Computed values

Q: What does r2SCAN+rVV10 give for ordered Ba0.5Sr0.5Sb [Cm, monoclinic]?
A: The cell volume per atom is 37.2 Å³ per atom.

Task: estimate the r²SCAN result for ScAg2Au8 [C2/m].
Answer: cell volume per atom 17.6 Å³ per atom

Task: estimate the r²SCAN result for VCrIr6 [P-6m2].
Answer: cell volume per atom 13.7 Å³ per atom

Q: What does r²SCAN give for NiAlGe [P4/nmm, tetragonal]?
A: The cell volume per atom is 14.3 Å³ per atom.

Q: What does r²SCAN give for CaNiSn2 [P21/m]?
A: The cell volume per atom is 22.9 Å³ per atom.

Task: estimate the r2SCAN+rVV10 result for PdClF3 [P1].
Answer: cell volume per atom 17.4 Å³ per atom

Task: estimate the r²SCAN result for Ca8Au2Zn [Cm].
Answer: cell volume per atom 32.5 Å³ per atom

Q: What does r2SCAN+rVV10 give for Na3Ag2Br5 [I4/mmm]?
A: The cell volume per atom is 24.6 Å³ per atom.